## TiNb3Mn4 (P4/mmm, No. 123)
DFT-r2SCAN results
unscreened free-carrier plasma energy ħω_p: 5.10 eV
lowest bare plasma energy over all polarisations: 4.87 eV
lowest plasmon energy: 11.07 eV
solar absorptance of an opaque sample: 40 %
luminous transmittance of a 10 nm thick film: 8 %
width of the photon-energy range with hyperbolic dispersion: 0.00 eV

## Rb8H3Cl4F (R-3m, No. 166)
r²SCAN+rVV10 results
dNN(Rb–F): 2.93 Å
dNN(Rb–H): 3.00 Å
dNN(Rb–Cl): 3.21 Å

## NaBaAgH4 (P3m1, No. 156)
DFT-r2SCAN results
dNN(Ag–H): 1.77 Å
dNN(Na–H): 2.16 Å
dNN(Ba–H): 2.59 Å

## TlAuSe (Imma)
r²SCAN+rVV10 results
450 nm reflectance: 44 %
550 nm reflectance: 43 %
633 nm reflectance: 40 %
650 nm reflectance: 40 %

## inverse perovskite La3SnN
r²SCAN+rVV10 results
B0: 77 GPa

## SrLaAsTe (R3m, No. 160)
r²SCAN+rVV10 results
formation energy: -1.86 eV per atom

## La2Zn4GaSi3 (P-4m2)
DFT-r2SCAN results
CIELAB lightness L*: 80
CIELAB red-green coordinate a*: 1
b* coordinate in CIELAB colour space: 0.00
CIELAB chroma: 1

## Sr2Au4In3Bi (P-4m2)
DFT-r2SCAN results
ε2^inter(0.5 eV): 92
ε2^inter(0.75 eV): 53
ε2^inter(1 eV): 34
ε2^inter(1.25 eV): 25
ε2^inter(1.5 eV): 20
ε2^inter(2 eV): 13

## C10H9N3O3 (P-1, No. 2)
r²SCAN+rVV10 results
CBM effective mass: 3.70 m_e

## Rb2Ce3O6 (C2/m, No. 12)
r²SCAN+U results
dNN(Ce–O): 2.31 Å
dNN(Rb–O): 3.01 Å

## Sc3PdGaAl2Ge2 (Amm2, No. 38)
DFT-r2SCAN results
per-atom electron population of the occupied Ga(4p) states: 2.4
centroid of the occupied Ga 4p PDOS (EF = 0): -3.90 eV
per-atom electron population of the occupied Al(3p) states: 2.3
centroid of the occupied Al 3p PDOS (EF = 0): -4.06 eV
per-atom electron population of the occupied Ge(4s) states: 1.3
centroid of the occupied Ge 4s PDOS (EF = 0): -9.52 eV

## CrZrF6 (I4/mmm, No. 139)
r²SCAN+U results
net magnetization: 0.00 μB/atom

## ZnCoGeO4 (Cmcm, No. 63)
r²SCAN+U shifted to the HSE06 gap results
long-wavelength refractive index: 1.94
ε∞: 3.75
n at 589 nm: 1.98
optical birefringence (λ → ∞): 0.075
589 nm birefringence: 0.077
Abbe no.: 28

## Y3PdTe2 (C2/m, No. 12)
r²SCAN+rVV10 results
Y 4d projected DOS at the Fermi level (states/eV per Y atom): 0.84
Pd 4d projected DOS at the Fermi level (states/eV per Pd atom): 0.12
Te 5s projected DOS at the Fermi level (states/eV per Te atom): 0.006
Te 5p projected DOS at the Fermi level (states/eV per Te atom): 0.091

## AcWO4Br (C2/m, No. 12)
DFT-r2SCAN results
average Bader volume of Ac: 22.5 Å³
average Bader volume of W: 11.8 Å³
average Bader volume of O: 18.2 Å³
average Bader volume of Br: 40.3 Å³

## SrIr2Sn2 (P4/nmm), 193Ir Mössbauer spectrum
DFT-r2SCAN results
mean isomer shift δ with respect to metallic iridium: -0.20 mm/s